Computed values

Formula & Symmetry & Case & Functional & Remark & a$_{iso}$(¹⁷O) [MHz] & ¹⁷O axial hyperfine parameter b with A∥ = a + 2b [MHz] & C$_Q$(¹⁷O) [MHz] & Voronoi atomic spin population ρ [electrons] \\
\hline
monoclinic HfO2 & P21/c & Cr on Hf's site, charge +2, spin 1, about C1 symmetry, nucleus: O with 3 Hf at 2.15 to 2.20 Å and 1 O at 2.38 Å, 2.96 Å from the atom with the most spin & DD-PBE0 on HSE06 geometries & a lower, rearranged state exists & -24.2 & -60.0 & -12.5 & 0.768 \\
alpha-quartz O$_2$Si & P3$_2$21 & P–C complex ($\mathrm{P_{Si}}$–$\mathrm{C_{O}}$), charge +1, spin 1, about C1 symmetry, nucleus: O with 2 Si at 1.60 to 1.62 Å, 2.79 Å from the atom with the most spin & PBEsol on HSE06 geometries & - & -0.24 & -2.52 & -4.93 & 0.035 \\